First-principles data

O interstitial near the amorphous HfO2/amorphous SiO2 interface, 1.8 Å into the amorphous HfO2 from interface 2, bonded to 4 Hf at charge +2, bonded to 2 Hf + 1 Si at charge -2
functional: HISS
remark: one site in one model; a metastable level in HSE06; includes a wider rearrangement of the stack; the defect moves or rebonds away from this site; not converged with the cell's size; the same calculation in HSE06 missed its lab check
trap energy ET − EV for the +2/+1 transition, with respect to the a-HfO2 valence band: 2.20 eV
trap energy ET − EV for the +1/0 transition, with respect to the a-HfO2 valence band: 1.34 eV
trap energy ET − EV for the 0/-1 transition, with respect to the a-HfO2 valence band: 2.82 eV

V_O near the a-HfO2/a-Al2O3 interface, 5.2 Å into the amorphous HfO2 from interface 2, at a site bonded to 4 Hf
functional: r2SCAN
remark: one site in one model; the glass itself may hold the carrier; the same calculation in HSE06 missed its lab check
trap energy ET − EV for the 0/-1 transition, with respect to the a-HfO2 valence band: 4.02 eV